Calculated properties

| crystal | symmetry | functional | result |
|---|---|---|---|
| C12H17N3O3 | No. 2 | r2SCAN+rVV10 | mean Bader basin volume (C) 8.8 Å³; mean Bader basin volume (H) 6.0 Å³; mean Bader basin volume (O) 16.3 Å³; mean Bader basin volume (N) 11.1 Å³ |
| La2AgSb | No. 123 | r2SCAN+rVV10 | mean Bader basin volume (La) 24.9 Å³; mean Bader basin volume (Ag) 29.0 Å³; mean Bader basin volume (Sb) 36.5 Å³ |
| C7H5FeNO5 | No. 14 | r2SCAN+rVV10 | mean Bader basin volume (N) 12.5 Å³; mean Bader basin volume (H) 4.4 Å³; mean Bader basin volume (Fe) 9.0 Å³; mean Bader basin volume (C) 8.6 Å³; mean Bader basin volume (O) 15.5 Å³ |
| Sc9ZrAl2 | P4/mmm | r²SCAN | mean Bader basin volume (Sc) 17.0 Å³; mean Bader basin volume (Zr) 42.8 Å³; mean Bader basin volume (Al) 37.2 Å³ |
| RbCr2SnO8 | C2/m | r2SCAN+U | mean Bader basin volume (Rb) 26.7 Å³; mean Bader basin volume (Cr) 7.6 Å³; mean Bader basin volume (Sn) 9.9 Å³; mean Bader basin volume (O) 17.1 Å³ |
| Zr2Ir5Al | Pbam | r²SCAN | mean Bader basin volume (Zr) 11.1 Å³; mean Bader basin volume (Ir) 19.4 Å³; mean Bader basin volume (Al) 5.5 Å³ |
| Ba2HfTcO6 | No. 225 | r²SCAN | mean Bader basin volume (Ba) 21.4 Å³; mean Bader basin volume (Hf) 9.8 Å³; mean Bader basin volume (Tc) 10.4 Å³; mean Bader basin volume (O) 12.6 Å³ |
| Cs4CaSn3Se9 | No. 146 | r2SCAN+rVV10 | mean Bader basin volume (Cs) 38.2 Å³; mean Bader basin volume (Ca) 14.5 Å³; mean Bader basin volume (Sn) 21.1 Å³; mean Bader basin volume (Se) 38.3 Å³ |
| C3H6BiN9O | P21/c | r2SCAN+rVV10 | mean Bader basin volume (Bi) 17.6 Å³; mean Bader basin volume (C) 9.2 Å³; mean Bader basin volume (O) 16.1 Å³; mean Bader basin volume (N) 13.5 Å³; mean Bader basin volume (H) 6.6 Å³ |
| InPS4 | No. 20 | r2SCAN+rVV10 | mean Bader basin volume (In) 18.1 Å³; mean Bader basin volume (P) 10.3 Å³; mean Bader basin volume (S) 28.5 Å³ |
| MoMnRhSi | No. 216 | r²SCAN | mean Bader basin volume (Mo) 14.7 Å³; mean Bader basin volume (Mn) 10.0 Å³; mean Bader basin volume (Rh) 16.3 Å³; mean Bader basin volume (Si) 12.5 Å³ |
| Rb2LiAlF6 | No. 166 | r²SCAN | mean Bader basin volume (Rb) 22.3 Å³; mean Bader basin volume (Li) 3.2 Å³; mean Bader basin volume (Al) 3.0 Å³; mean Bader basin volume (F) 14.0 Å³ |
| Ti4Pd5Zn | No. 123 | r²SCAN | mean Bader basin volume (Ti) 10.7 Å³; mean Bader basin volume (Pd) 19.4 Å³; mean Bader basin volume (Zn) 11.5 Å³ |
| Hf2In3 | No. 83 | r²SCAN | mean Bader basin volume (Hf) 18.4 Å³; mean Bader basin volume (In) 23.8 Å³ |
| Ba2Au5Zn5 | Pmmm | r²SCAN | mean Bader basin volume (Ba) 25.9 Å³; mean Bader basin volume (Au) 23.7 Å³; mean Bader basin volume (Zn) 16.5 Å³ |
| Ti4Nb3Al | No. 123 | r²SCAN | mean Bader basin volume (Ti) 12.6 Å³; mean Bader basin volume (Nb) 22.3 Å³; mean Bader basin volume (Al) 20.6 Å³ |
| LiCd4F10 | C2/m | r²SCAN | mean Bader basin volume (Li) 3.1 Å³; mean Bader basin volume (Cd) 13.6 Å³; mean Bader basin volume (F) 12.8 Å³ |
| Ta4InSnC2 | No. 187 | r²SCAN | mean Bader basin volume (Ta) 14.2 Å³; mean Bader basin volume (In) 22.4 Å³; mean Bader basin volume (Sn) 22.8 Å³; mean Bader basin volume (C) 11.3 Å³ |
| Y2Pt5Cu2Au | No. 127 | r²SCAN | mean Bader basin volume (Y) 13.6 Å³; mean Bader basin volume (Pt) 19.9 Å³; mean Bader basin volume (Cu) 11.3 Å³; mean Bader basin volume (Au) 19.1 Å³ |
| Mg5Rh6Si | No. 65 | r²SCAN | mean Bader basin volume (Mg) 5.0 Å³; mean Bader basin volume (Rh) 22.3 Å³; mean Bader basin volume (Si) 11.6 Å³ |
| Ti3ZnN | Pm-3m | r²SCAN | mean Bader basin volume (Ti) 11.4 Å³; mean Bader basin volume (Zn) 22.6 Å³; mean Bader basin volume (N) 11.6 Å³ |
| Cs3Mn2O4 | No. 14 | r2SCAN+U | mean Bader basin volume (Cs) 33.7 Å³; mean Bader basin volume (Mn) 12.5 Å³; mean Bader basin volume (O) 17.1 Å³ |
| V3Ru4Ge | R-3m | r²SCAN | mean Bader basin volume (V) 9.2 Å³; mean Bader basin volume (Ru) 16.7 Å³; mean Bader basin volume (Ge) 12.5 Å³ |
| YRu2Ga2B | P4/mmm | r²SCAN | mean Bader basin volume (Y) 15.6 Å³; mean Bader basin volume (Ru) 17.8 Å³; mean Bader basin volume (Ga) 16.7 Å³; mean Bader basin volume (B) 9.1 Å³ |
| La6Au5Ge | Immm | r²SCAN | mean Bader basin volume (La) 22.9 Å³; mean Bader basin volume (Au) 30.8 Å³; mean Bader basin volume (Ge) 30.7 Å³ |
| FeAl6 | No. 63 | r²SCAN | mean Bader basin volume (Fe) 31.4 Å³; mean Bader basin volume (Al) 11.9 Å³ |
| V3O(PO4)3 | P21/m | r2SCAN+U | mean Bader basin volume (V) 7.7 Å³; mean Bader basin volume (P) 2.8 Å³; mean Bader basin volume (O) 15.5 Å³ |
| CaNiNb2N4 | No. 63 | r²SCAN | mean Bader basin volume (Ca) 11.0 Å³; mean Bader basin volume (Ni) 9.2 Å³; mean Bader basin volume (Nb) 10.3 Å³; mean Bader basin volume (N) 12.0 Å³ |
| Ti2TaW2Mo4 | No. 12 | r²SCAN | mean Bader basin volume (Ti) 10.3 Å³; mean Bader basin volume (Ta) 15.1 Å³; mean Bader basin volume (W) 18.7 Å³; mean Bader basin volume (Mo) 17.7 Å³ |
| Y3Ni4In2 | No. 12 | r²SCAN | mean Bader basin volume (Y) 16.4 Å³; mean Bader basin volume (Ni) 19.3 Å³; mean Bader basin volume (In) 23.6 Å³ |
| C20H11NO2 | C2/c | r2SCAN+rVV10 | mean Bader basin volume (C) 9.9 Å³; mean Bader basin volume (H) 5.9 Å³; mean Bader basin volume (O) 18.8 Å³; mean Bader basin volume (N) 11.0 Å³ |
| Cu2Au6Ga | P42/mnm | r²SCAN | mean Bader basin volume (Cu) 11.2 Å³; mean Bader basin volume (Au) 18.3 Å³; mean Bader basin volume (Ga) 11.2 Å³ |